First-principles data

Q: What does HISS give for a (112̄0) slab of trigonal Sr₃SSe₂ (space group P3̄m1, No. 164) (4.3 Å thick)?
A: The IP is 5.46 eV.

Task: estimate the hybrid DFT (HSE06) result for a (100) slab of tetragonal In₅Nb₂ (space group P4/mbm, No. 127) (5.0 Å thick) (remark: doubtful: it includes the strain energy of another functional's geometry).
Answer: surface energy per unit area 1.21 J/m2

Q: What does BLYP give for a (100) film of Pt4NiCu5 (about 13 Å thick (on the ordered crystal's own axes), with Ag for the outermost Cu)?
A: The net magnetization is 0.11 Bohr magnetons per atom.

Task: estimate the DFT (PBEsol) result for a neutral missing aluminum atom in trigonal WAl₂O₆ (space group P3̄1m, No. 162) (27-atom supercell, referenced to the pure elements).
Answer: defect formation energy 11.46 eV